MgAlF₅ [C2/c, No. 15] by DFT (r2SCAN) => density ρ 3.11 g/cm^3, energy relative to competing phases 46 meV atom⁻¹, crystal binding energy relative to isolated atoms 5.19 eV/atom
CsCl-type LuPd by DFT (r2SCAN) => density ρ 11.72 g/cm^3, crystal binding energy relative to isolated atoms 5.16 eV/atom, total DOS at the Fermi energy 0.518 per eV per atom
CuZn₃Po₄ [P4̄3m, No. 215] by r2SCAN+rVV10 => density ρ 7.59 g/cm^3, energy relative to competing phases 71 meV atom⁻¹, crystal binding energy relative to isolated atoms 2.51 eV/atom, total DOS at the Fermi energy 0.42 per eV per atom
CsCoSn₄ [I4/mcm, No. 140] by DFT-PBE => density ρ 5.83 g/cm^3, crystal binding energy relative to isolated atoms 3.17 eV/atom, total DOS at the Fermi energy 0.40 per eV per atom
YAlO3 [R-3c] by DFT (r2SCAN) => density ρ 5.39 g/cm^3, crystal binding energy relative to isolated atoms 6.85 eV/atom [measured: YAlO3 (orthorhombic perovskite, Pnma): density = 5.35 g/cm³]
SrSnP [P4/nmm, No. 129] by r2SCAN+rVV10 => density ρ 4.65 g/cm^3, energy relative to competing phases -29 meV atom⁻¹, crystal binding energy relative to isolated atoms 3.88 eV/atom, total DOS at the Fermi energy 0.27 per eV per atom
Bi₂HgS₄ [C2/m, No. 12] by DFT (r2SCAN) => density ρ 5.96 g/cm^3, energy relative to competing phases 31 meV atom⁻¹, crystal binding energy relative to isolated atoms 2.75 eV/atom [measured: Bi2HgS4 (grumiplucite, C2/m): density = 7.02 g/cm³ (calculated from X-ray cell)]
Tl₂CdCl₄ [C2/c, No. 15] by r2SCAN+rVV10 => density ρ 5.64 g/cm^3, energy relative to competing phases 32 meV atom⁻¹, crystal binding energy relative to isolated atoms 2.91 eV/atom
PbThF₆ [P6̄m2, No. 187] by DFT (r2SCAN) => density ρ 8.09 g/cm^3, energy relative to competing phases 41 meV atom⁻¹, crystal binding energy relative to isolated atoms 5.44 eV/atom
kotoite-type cadmium orthoborate by DFT (r2SCAN) => density ρ 5.83 g/cm^3, energy relative to competing phases -11 meV atom⁻¹, crystal binding energy relative to isolated atoms 4.89 eV/atom
HfTiNi₂P₂ [Pmn2₁, No. 31] by DFT (r2SCAN) => density ρ 8.61 g/cm^3, energy relative to competing phases 32 meV atom⁻¹, crystal binding energy relative to isolated atoms 5.63 eV/atom, total DOS at the Fermi energy 0.51 per eV per atom
NdNiBN [P4/nmm, No. 129] by DFT (r2SCAN) => density ρ 7.63 g/cm^3, energy relative to competing phases -30 meV atom⁻¹, total DOS at the Fermi energy 0.37 per eV per atom